r2SCAN predicts that cleavage along the (0001) plane of hexagonal Ti5Si3 (space group P63/mcm) (Mn5Si3-type structure, cut between atomic planes 1.28 Å apart, with Ti outermost on one side and Ti and Si on the other) has an areal density of broken bonds of 47.9 per nm² and a constrained (uniaxial-strain) modulus M normal to the plane of 285 GPa.
BEEF-vdW on rev-vdW-DF2 geometries predicts that an ordered monolayer of the thiol C12H10S (R-SH → RS* + H*, R = biphenyl-4-yl, H* on a surface anion) on clean (10-10) facet of AlN (4.32 molecules per nm², 2 per cell) (remark: not checked against measurements) has an average reaction energy per adsorbate (uncoated surface and gas as reference, negative = favourable) of -3.10 eV.
HSE06 gives a Ga vacancy near the interface of Al2O3 on Ga-terminated GaAs(001) (0.8 Å into the GaAs from interface 1, the upper cation-terminated (001) face of GaAs against Al2O3, at a site bonded to 2 As + 2 O) (remark: one site in one model) a total spin magnetic moment (q = -3) of 0.00 μ_B and a shortest O-O distance across the vacancy in charge state -3 of 2.94 angstrom.
LAK on r2SCAN geometries gives W-substituted α-Ga2O3 (R-3c) ([W] = 2.6×10²¹ cm⁻³, 6.25% of Ga sites) (periodic array of neutral dopants, at the undoped r2SCAN lattice, no spin-orbit coupling) (remark: not checked against measurements) a CB group velocity divided by that of the pristine host, corrected for supercell folding and taken at the level one electron per impurity atom would reach of 0.98, a spectral weight of the unfolded conduction band at the level corresponding to one electron per dopant of 93 %, a W character of the conduction band at the Fermi level corresponding to one electron per dopant of 2.6 % and a CB weight on replaced host atom (undoped, at EF for n = N_dopant) of 3.3 %.